Simulation summary

Q: What does HSE06 + spin-orbit coupling give for electrons in Ag2CO3 (P21/m)?
A: The thermopower S with 1e+18 carriers/cm³ at 600 K is -562 μV K⁻¹, the thermopower S with 1e+19 carriers/cm³ at 600 K is -365 μV K⁻¹, the thermopower S with 1e+20 carriers/cm³ at 600 K is -178 μV K⁻¹ and the thermopower S with 1e+21 carriers/cm³ at 600 K is -52 μV K⁻¹.

Q: What does HSE06 + spin-orbit coupling give for holes in Bi2WO6 (Pca21) (remark: The holes are so heavy that they may hop rather than move in bands, which the calculation assumes)?
A: The thermopower S with 1e+18 carriers/cm³ at 600 K is 800 μV K⁻¹, the thermopower S with 1e+19 carriers/cm³ at 600 K is 602 μV K⁻¹, the thermopower S with 1e+20 carriers/cm³ at 600 K is 403 μV K⁻¹ and the thermopower S with 1e+21 carriers/cm³ at 600 K is 205 μV K⁻¹.

Task: estimate the HSE06 + spin-orbit coupling result for p-type conduction in SrHf(BO₃)₂ (R3̄).
Answer: thermopower S with 1e+18 carriers/cm³ at 600 K 778 μV K⁻¹, thermopower S with 1e+19 carriers/cm³ at 600 K 579 μV K⁻¹, thermopower S with 1e+20 carriers/cm³ at 600 K 382 μV K⁻¹ and thermopower S with 1e+21 carriers/cm³ at 600 K 190 μV K⁻¹

Task: estimate the HSE06 + spin-orbit coupling result for holes in ScSbO4 (Cmmm).
Answer: thermopower S with 1e+18 carriers/cm³ at 600 K 654 μV K⁻¹, thermopower S with 1e+19 carriers/cm³ at 600 K 456 μV K⁻¹, thermopower S with 1e+20 carriers/cm³ at 600 K 262 μV K⁻¹ and thermopower S with 1e+21 carriers/cm³ at 600 K 102 μV K⁻¹